{"formula": "AcPt2", "sg": "#191", "xc": "DFT (PBE)", "atomic volume [Å³ per atom]": 24.9}